Ca3Mg2Cu2Sb4 (space group #164) (gap: own, wavelength: 589, thickness: 500) was studied in r2SCAN with spin-orbit coupling, by independent particles and with the shift to r2SCAN's gap, where its spread of the onset of absorption between polarisations with spin-orbit coupling equals 0.54 eV, its absorption coefficient at 589 nm with spin-orbit coupling equals 23.27 per μm, its limiting solar efficiency of a film 500 nm thick with spin-orbit coupling equals 0.7 % and its electronic permittivity by independent particles with spin-orbit coupling equals 11.88.